Formula & System & Method & Remark & Ga 1s BE shift (initial state only) vs. mean Ga BE of the defect-free film [eV] & Initial-state gallium 1s core-electron binding energy minus that of the same atom without the defect [eV] \\
\hline
glassy InGaZnO$_{4}$ & Ga atom (bonded to 4 O; 3.94 Å from the defect) at an O vacancy holding one H (charge +1; as H on metal; the missing O was bonded to 1 In, 1 Ga and 2 Zn; nearest metals Ga at 1.9 Å, In at 2.3 Å, Zn at 2.6 Å, Zn at 3.1 Å and In at 3.6 Å) & r2SCAN & not checked against measurements; a learned potential made the glass; includes a lasting rearrangement of the glass; without the cell's charged background, about 0.2 eV higher per unit of positive charge; with the core hole its sign may differ & -0.09 & -0.14 \\